{"compound": "Nb2Co", "space_group": "I4/mmm", "method": "HSE", "atomic volume [Å³ per atom]": 16.0}
{"compound": "CsAgF2", "space_group": "R-3m, rhombohedral", "method": "DFT-LDA", "enthalpy of formation [eV atom⁻¹]": -1.84}
{"compound": "HgPt3Al8", "space_group": "Pm-3m", "method": "DFT-LDA", "remark": "without LO-TO splitting", "highest-frequency Γ mode without LO–TO splitting [cm-1]": 339}
{"compound": "Mg5SSeTe3", "space_group": "R3m", "method": "GGA-PBEsol", "lowest optical phonon frequency at Γ (imaginary shown as negative) [cm-1]": 25.71, "direction-averaged optical dielectric constant": 5.279, "long-wavelength index of refraction (isotropic average)": 2.298, "linear birefringence (e-ray index minus o-ray index)": -0.008}
{"compound": "tristrontium aluminate", "space_group": "I4/mmm, tetragonal", "method": "HSE", "calculated energy gap [eV]": 3.65, "measured": "Sr3Al2O6 (Pa-3): band gap = 6.3 eV"}
{"compound": "Rb2LiAlF6", "space_group": "Fm-3m, cubic", "method": "HSE", "calculated minimum direct energy gap [eV]": 9.954}
{"compound": "Rb2TeBr4I2", "space_group": "I4/m, tetragonal", "method": "GGA-PBEsol", "CBM effective mass [m0]": 0.45}
{"compound": "YV2Ga2", "space_group": "I4/mmm, tetragonal", "method": "LAK", "average DOS within approximately ±0.2 eV of the Fermi level [states/eV per atom]": 0.848}
{"compound": "PtCu2Al", "space_group": "F-43m", "method": "LDA (VWN)", "average DOS within approximately ±0.2 eV of the Fermi level [states/eV per atom]": 0.320, "⟨v_F⟩ [10⁵ m/s]": 10.06}
{"compound": "VRu3B", "space_group": "Pm-3m, cubic", "method": "HSE", "remark": "doubtful: it includes the strain energy of another functional's geometry", "enthalpy of formation [eV atom⁻¹]": -0.12}
{"compound": "Y6InAgZn4", "space_group": "I4/mmm, tetragonal", "method": "r²SCAN", "average DOS within approximately ±0.4 eV of the Fermi level [states/eV per atom]": 0.729}
{"compound": "SnHfSi2O8", "space_group": "C2/m", "system": "on the lattice of SnGeSi2O8", "method": "r2SCAN50", "calculated minimum direct energy gap [eV]": 9.171}
{"compound": "CdAl4As4S", "space_group": "R3m, rhombohedral", "system": "(10-10) in-plane biaxial strain of +1%", "method": "r²SCAN", "energy difference ΔE with respect to the unstrained lattice [meV/atom]": 2.073, "average in-plane stress (tensile positive) [GPa]": 1.413}
{"compound": "Sr2LaNbO6", "space_group": "Fm-3m, cubic", "method": "RS-DDH", "calculated energy gap [eV]": 5.18}
{"compound": "Sn2Ge3S2Se3", "space_group": "R3m", "system": "at 0.5 GPa", "method": "r2SCAN+rVV10", "atomic volume [Å³ per atom]": 23.3}
{"compound": "Sc4InAl", "space_group": "P-6m2, hexagonal", "system": "+3% shear deformation between [0001] and [1-100]", "method": "GGA-PBEsol", "lowest optical phonon frequency at Γ (imaginary shown as negative) [cm-1]": 77.06}